DFT results

With r²SCAN+U, we obtain for orthorhombic NiO3Pt (Pna2_1, orthorhombic) a r2SCAN+U BTE phonon MFP at 50% thermal conductivity accumulation at 300 K of 116.5 nm and a Γ_4ph/Γ_total of heat-carrying phonons at 300 K (r2SCAN+U, BTE) of 2.3 %.

Calculations on Mg2FeGaAl2O8 (C2221) with r²SCAN+U yield a r2SCAN+U BTE phonon MFP at 50% thermal conductivity accumulation at 300 K of 149.5 nm and a Γ_4ph/Γ_total of heat-carrying phonons at 300 K (r2SCAN+U, BTE) of 1.9 %.

With r²SCAN+U, we obtain for Mg2NiO3 (C2/m) a r2SCAN+U BTE phonon MFP at 50% thermal conductivity accumulation at 300 K of 87.4 nm and a Γ_4ph/Γ_total of heat-carrying phonons at 300 K (r2SCAN+U, BTE) of 5.2 %.

With r²SCAN+U, we obtain for KFePtO4 (P21/m) a r2SCAN+U BTE phonon MFP at 50% thermal conductivity accumulation at 300 K of 33.4 nm and a Γ_4ph/Γ_total of heat-carrying phonons at 300 K (r2SCAN+U, BTE) of 10.0 %.

With r²SCAN+U, we obtain for orthorhombic MgNiO2 (Imma, orthorhombic) a r2SCAN+U BTE phonon MFP at 50% thermal conductivity accumulation at 300 K of 493.3 nm and a Γ_4ph/Γ_total of heat-carrying phonons at 300 K (r2SCAN+U, BTE) of 4.6 %.

With r²SCAN+U, we obtain for hexagonal Mg4O5V (P6_3/mmc, hexagonal) a r2SCAN+U BTE phonon MFP at 50% thermal conductivity accumulation at 300 K of 22.7 nm, a Γ_4ph/Γ_total of heat-carrying phonons at 300 K (r2SCAN+U, BTE) of 9.5 % and a gain in phonon thermal conductivity at 300 K with a single isotope per element (r2SCAN with a Hubbard U) of 10.2 %.

Calculations on AgFeV2O7 (P-1) with r²SCAN+U yield a r2SCAN+U BTE phonon MFP at 50% thermal conductivity accumulation at 300 K of 2.1 nm and a Γ_4ph/Γ_total of heat-carrying phonons at 300 K (r2SCAN+U, BTE) of 24.9 %.

With r²SCAN+U, we obtain for monoclinic B2CoCrO6 (P2/c, monoclinic) a r2SCAN+U BTE phonon MFP at 50% thermal conductivity accumulation at 300 K of 76.5 nm and a Γ_4ph/Γ_total of heat-carrying phonons at 300 K (r2SCAN+U, BTE) of 2.0 %.